GGA-PBEsol gives LaNiGe (P63/mmc) an average volume per atom of 20.5 Å³/atom.
r²SCAN gives MgMn2SnO6 (R3) a formation energy per atom of -2.20 eV atom⁻¹.
HSE06 predicts that LuNiC2 (P4/nmm) has a theoretical band-gap energy of 0.00 eV.
rVV10 gives C5FeO5 (C2/c) (under 6 GPa pressure) (remark: doubtful: two programs disagree under rVV10) an electron band mass of 5.29 m_e.